Calculated properties

Q: What does PBEsol give for Al₃InNb₁₂ [Pmmm] (uniaxial strain ∥ [010]: -1.5%)?
A: The calculated VBM–CBM gap is 0.00 eV.

Q: What does r²SCAN+D4 give for Bi₂SrS₄ [R3̄m] (at the lattice parameters of CaBi₂S₄)?
A: The calculated VBM–CBM gap is 1.37 eV.

Task: estimate the TM result for Hf2Ti2IrCu [P4/mmm].
Answer: calculated VBM–CBM gap 0.00 eV

Q: What does PBEsol give for VMgN₂ [P6₃/mmc] (at the lattice parameters of MgMoN₂)?
A: The calculated VBM–CBM gap is 0.00 eV.

Q: What does HSE06 give for SnFeTl₂Te₄ [I4̄2m]?
A: The calculated VBM–CBM gap is 1.19 eV.

Task: estimate the PBEsol+DMFT result for In₃PtPd₂Ti₃ [P6̄2m] (uniaxial ε_[0001] = +3.6%, ε⊥ = 0).
Answer: calculated VBM–CBM gap 0.00 eV

Task: estimate the rev-vdW-DF2 result for VMo₃Se₃Te₅ [P3m1].
Answer: calculated VBM–CBM gap 0.00 eV

Q: What does M06-HF give for Ru₂P₂SeS [P2₁]?
A: The calculated VBM–CBM gap is 5.52 eV.

Task: estimate the PBE0 result for Mg₂SrP₂O₈ [R3m].
Answer: calculated VBM–CBM gap 6.11 eV

Q: What does HSE06 give for LuScLa₂O₆ [Pm]?
A: The calculated VBM–CBM gap is 4.93 eV.

Q: What does r²SCAN+SOC give for rock-salt indium(III) nitride [Fm3̄m]?
A: The calculated VBM–CBM gap is 0.46 eV.
Experimentally, InN (P63mc) has a band gap of 0.7 eV (300 K, direct).

Q: What does r²SCAN give for La2BiAs [P4/mmm] (at 1 GPa)?
A: The calculated VBM–CBM gap is 0.00 eV.